Calculated properties

WHfTaC₃ in Imm2, #44 | r²SCAN | atomic volume 11 Å^3/atom
AlGeO₃ in P3̄1m, #162, at 2.5 gigapascals | LAK | atomic volume 12 Å^3/atom
Rb₂CuAgZn₂Se₄ in C2/m, #12 | r²SCAN | atomic volume 27 Å^3/atom
V₄Ir₆AlIn in I4/mmm, #139 | r²SCAN | atomic volume 14 Å^3/atom